At the HISS level, NbMn (Pm-3m) shows a calculated energy band gap of 0.0 eV.
According to HISS, a (11-20)-oriented surface of ordered In₀.₅Ga₀.₅P₀.₇₅As₀.₂₅ (P3m1) (6.0 Å film) has a calculated energy band gap of 1.9 eV.
At the HSE12s level, a (100)-oriented surface of Po₂SeTl₆ (C2/m) (8.9 Å film) shows a calculated energy band gap of 0.0 eV.
At the DFT (PBEsol) level, GeMnO₃ (C2/c) (remark: not the ground state; doubtful: the gap is so narrow that the bands may be crossed or inverted) shows a calculated energy band gap of 0.0 eV.
In the lab, bulk V (Im-3m) shows a band gap of 0 eV (a metal, no gap). At the r2SCAN+D3(BJ) level, a (111)-oriented surface of bcc V (3.4 Å film) shows a calculated energy band gap of 0.0 eV.
At the r2SCAN+rVV10 level, H₃Lu₃SeTe₂ (R32) shows a calculated energy band gap of 1.9 eV.
At the HSE03 level, a (100)-oriented surface of PtRh₂Ru (I-4m2) (5.7 Å film) shows a calculated energy band gap of 0.0 eV.
At the HSE06 hybrid DFT level, a (100)-oriented film of Ag₄Al₂La (about 10 Å thick (on the ordered crystal's own axes)) shows a calculated energy band gap of 0.0 eV.
According to HSE06 hybrid DFT, a (10-10)-oriented surface of GaIrSc (P-62m) (18.2 Å film) has a calculated energy band gap of 0.0 eV.
At the DFT (PBEsol) level, the (010) surface of YRuSi (Pnma) (8.6 Å film) shows a calculated energy band gap of 0.0 eV.
At the r2SCAN meta-GGA level, CrPS₃Te (C2/m) shows a calculated energy band gap of 0.8 eV.
According to DFT-LDA, a (100)-oriented surface of CaGe₂PdPt (P4/nmm) (8.6 Å film) has a calculated energy band gap of 0.0 eV.
According to HSE06 hybrid DFT, a (001)-oriented surface of Mo₈NbTa₂ (C2/m) (20.5 Å film) has a calculated energy band gap of 0.0 eV.
At the r2SCAN+SOC level, Ag₂In₃Sn₃ (C222) shows a calculated energy band gap of 0.0 eV.
According to DFT (PBEsol), a (110)-oriented surface of CaS₂Y (P4/mmm) (8.3 Å film) has a calculated energy band gap of 0.0 eV.
At the HSE06 hybrid DFT level, a (100)-oriented surface of Al₂AsGa₄Sb₅ (C2) (19.2 Å film) shows a calculated energy band gap of 1.1 eV.